Computed values

OH-terminated amorphous HfO₂ (6.7 OH nm⁻²), reaction O-[C3H9Si]* + HfCp(OMe)3 → O-Hf(C5H5)(OMe)2* + [C3H9Si]OMe (HfCp(OMe)3 = (cyclopentadienyl)trimethoxohafnium) at a full inhibitor layer of (dimethylamino)trimethylsilane (bound by SiMe3(NMe2) + H* → SiC3H9* + C2H7N; 2.5 per nm²), 1.19 nm² cell, gas at 10 Pa / transition-state theory on HSE06-D3(BJ)//r2SCAN+rVV10 (remark: not checked against measurements; from a constrained structure, not a true saddle; one patch of a glass that a learned potential made; the separated products may be too high; with estimated vibrations) / log10 of the net rate per site in s⁻¹ at 150 °C, ignoring competing reactions: -13.4 / log10 of the net rate per site in s⁻¹ at 250 °C, ignoring competing reactions: -12.2 / log10 of the net rate per site in s⁻¹ at 350 °C, ignoring competing reactions: -11.4
(2×1)-O/W(110) with 1/2 ML of O at 3-fold sites, reaction MoO2Cl2 → MoO2Cl* + Cl*, 1.13 nm² cell, gas at 10 Pa / transition-state theory on rev-vdW-DF2//r2SCAN+rVV10 (remark: this method missed its lab check on sticking probabilities; a bond of the adsorbed molecule is much longer than in the gas; a lower path may exist; a structure isn't fully relaxed; other bonds change too; the product can fall back, so it assumes a further step that takes 1 s) / log10 of the net rate per site in s⁻¹ at 150 °C, ignoring competing reactions: 4.1 / log10 of the net rate per site in s⁻¹ at 250 °C, ignoring competing reactions: 3.8 / log10 of the net rate per site in s⁻¹ at 350 °C, ignoring competing reactions: 3.3 / log10 of the net rate per site in s⁻¹ at 450 °C, ignoring competing reactions: 2.2
OH-terminated amorphous SiO₂ (4.1 OH nm⁻²), reaction O-H* + HfCl4 → O-HfCl3* + HCl at a full inhibitor layer of octylphosphonic acid (bound by OctPO3H2 + OH* → PC8H18O3* + H2O; 4.1 per nm²), less one molecule per cell,, 1.45 nm² cell, gas at 10 Pa / transition-state theory on ωB97M-V//r2SCAN+rVV10 (remark: not checked against measurements; from a constrained structure, not a true saddle; one patch of a glass that a learned potential made; the reference layer relaxed to a lower form; the slab has a lower form; the top may be a constrained point on the way into the layer; with estimated vibrations) / log10 of the net rate per site in s⁻¹ at 150 °C, ignoring competing reactions: 2.0 / log10 of the net rate per site in s⁻¹ at 250 °C, ignoring competing reactions: 1.5 / log10 of the net rate per site in s⁻¹ at 350 °C, ignoring competing reactions: 1.2
clean Cu(110), reaction [C4H9S]* + MoCl5 → Cl* + [C4H9S]MoCl4 at a full inhibitor layer of butanethiol (bound by BuSH → C4H9S* + ½ H2; 5.6 per nm²), less one molecule per cell,, 1.08 nm² cell, gas at 10 Pa / transition-state theory on r2SCAN+rVV10 (remark: not checked against measurements; from a constrained structure, not a true saddle; the adsorbed precursor is ionized, so this holds only at about one per cell; the top may be a constrained point on the way into the layer; with estimated vibrations) / log10 of the net rate per site in s⁻¹ at 250 °C, ignoring competing reactions: -8.4 / log10 of the net rate per site in s⁻¹ at 400 °C, ignoring competing reactions: -2.2 / log10 of the net rate per site in s⁻¹ at 550 °C, ignoring competing reactions: 1.7